Calculated properties

[HSE06 + transition-state theory with r²SCAN prefactors] interstitial hydrogen in amorphous InGaZnO4 quenched at 3 K/ps, averaged over sites (remark: a learned potential made the glass; not checked against measurements): log10 of the lowest-barrier hop's rate per second (charge +1, the proton moves to another O, at 100 °C) = 5.0, log10 of the lowest-barrier hop's rate per second (charge +1, the proton moves to another O, at 250 °C) = 7.2, log10 of the lowest-barrier hop's rate per second (charge +1, the proton moves to another O, at 400 °C) = 8.4
[B3LYP-D4/C-PCM] acetic acid-induced In–O scission in In(OH)2(H2O)-OIn(OH)2(H2O) (a cluster mimicking In2O3) in aqueous medium, 3 extra explicit H2O, [etchant] = 1 M, incoming ligand coordinates to the metal first (remark: this method missed its lab check; the metal has fewer neighbors than in many solids, so may react far more easily than its film; the metal may hold too few waters; ωB97M-V's barriers on metals are below measured ones; forms with a further bridge, which can be much lower, were left out): Gibbs energy rise at 25 °C (between the two points that set ωB97M-V's barrier) = 37.9 kJ/mol
[HSE06] P21/c-phase ZrO2 with 12.5% of the cation sites taken by Ga and 6.25% of the anion sites taken by F, no applied stress, one SQS realization with cell contents Zr28Ga4O60F4 (remark: not checked against measurements): shortest edge of the pseudocubic cell = 5.137 Å, middle edge of the pseudocubic cell = 5.150 Å, longest edge of the pseudocubic cell = 5.343 Å
[r²SCAN on r²SCAN+rVV10 geometries] bare α-Al2O3(0001), surface Al atom (bonded to 3 O, and to I of the adsorbate; 0.5 Å above the adsorbate-free surface's top heavy atom) beside reacted HI (split into I (on Al) and H (on O)), coverage 0.73 per nm² (remark: other products may be lower): Bader charge of Al (ground state) = 2.43 e, Bader charge of Al (with the core hole, counting its charge) = 2.59 e
[r²SCAN + transition-state theory with a kT/h prefactor] vacant O site near the boundary between non-crystalline HfO2 and non-crystalline SiO2, 1.2 Å into the amorphous HfO2 from interface 1, total charge +2, reaction: H in the O vacancy + H on a nearby anion → the vacancy + H2 (remark: one path at one site in one model; an end point may not be fully relaxed; may include a change elsewhere in the stack; not checked against measurements): log10 of the zero-point-corrected reverse rate per second (at 125 °C) = 2.8, log10 of the zero-point-corrected reverse rate per second (at 400 °C) = 7.2
[PBEsol ΔSCF on r²SCAN+rVV10 geometries] gaseous tetrakis(dimethylamido)hafnium (Hf(NMe2)4), N atom (bonded to 2 C and Hf; one of 4 alike), molecule in vacuo (remark: its lab check passed, but lacked some of these elements): core-level N 1s binding energy (from the vacuum level, calibrated to one measured line) = 403.13 eV, core-level N 1s binding-energy shift (relative to N bonded to 3 H in gaseous NH3) = -2.39 eV
[r²SCAN-D4/SMD//B3LYP-D4] reaction of the HF2⁻ anion with Si(OH)3–NHCH3 (model compound for SiCN) that cleaves the Si–N linkage in water, 3 additional explicit water molecules, 1 M etchant, associative mechanism (remark: this method missed its lab check): Gibbs energy of the reactant complex relative to the separated reactants (25 °C) = -16.0 kJ/mol, Gibbs energy of the first transition state relative to the separated reactants (Si-F forms, 25 °C) = 9.2 kJ/mol, Gibbs energy of the intermediate relative to the separated reactants (adduct, 25 °C) = -42.3 kJ/mol, Gibbs energy of the second transition state relative to the separated reactants (Si-N breaks, 25 °C) = -31.2 kJ/mol, Gibbs energy of the product complex relative to the separated reactants (25 °C) = -70.3 kJ/mol
[transition-state theory on r²SCAN+rVV10] bare Ru(0001), reaction Hf(NMe2)4 → Hf(NMe2)3* + NMe2* (Hf(NMe2)4 = tetrakis(dimethylamido)hafnium) at a full inhibitor layer of butanethiol (bound by BuSH → C4H9S* + ½ H2; 5.7 per nm²), 1.57 nm² cell, gas at 10 Pa (remark: not checked against measurements; a surface atom is drawn up, over an unknown barrier; from a constrained structure, not a true saddle; the final products' energy is unknown; with estimated vibrations): log10 of the net rate per site in s⁻¹, ignoring competing reactions (150 °C) = -82.8, log10 of the net rate per site in s⁻¹, ignoring competing reactions (250 °C) = -68.2, log10 of the net rate per site in s⁻¹, ignoring competing reactions (350 °C) = -58.3